DFT results

Within r2SCAN, RbBa2O(PO4) [I4/mcm] is found to have a modulus of rigidity (G) of 35 GPa and a Young's modulus of 89 GPa.
CaMg4ZnN4 [P-31m] was studied in r2SCAN, where its modulus of rigidity (G) equals 54 GPa and its Young's modulus equals 139 GPa.
Within r2SCAN+rVV10, PdF4 [Fdd2] is found to have a modulus of rigidity (G) of 24 GPa and a Young's modulus of 62 GPa.
Within r2SCAN, SrV2O4 [Pmmn] is found to have a modulus of rigidity (G) of 51 GPa and a Young's modulus of 135 GPa.
MgMoO4 [P-1] was studied in r2SCAN, where its modulus of rigidity (G) equals 39 GPa and its Young's modulus equals 95 GPa.
CsHf6Si10Te2 [P-4m2] was studied in r2SCAN+rVV10, where its modulus of rigidity (G) equals 69 GPa and its Young's modulus equals 168 GPa.
Within r2SCAN, MgCr3N4 [Pm-3m] is found to have a modulus of rigidity (G) of 187 GPa and a Young's modulus of 450 GPa.
Within r2SCAN, Pt2Hf7N6 [P-3m1] is found to have a modulus of rigidity (G) of 112 GPa and a Young's modulus of 291 GPa.